DFT results

1. bare RuAl (110) substrate, surface Ru atom (bonded to H, 6 Al and 4 Ru, and to C of the adsorbate; 0.1 Å above the adsorbate-free surface's top heavy atom; one of 2 alike) beside reacted InMe3 (split into CH3In (on Al and Ru) and 2 × CH3 (on Al and Ru)), adsorbed at a surface density of 1.00 × 10¹⁴ per cm²: r2SCAN ΔSCF on r2SCAN+rVV10 geometries (remark: its lab check passed, but had no case like this; other products may be lower) Ru 3d5/2 core-level shift with respect to the substrate line 0.12 eV, initial-state part of BE(Ru 3d5/2) − BE(substrate Ru 3d5/2) 0.22 eV, final-state contribution to the Ru 3d5/2 core-level shift relative to the substrate peak -0.10 eV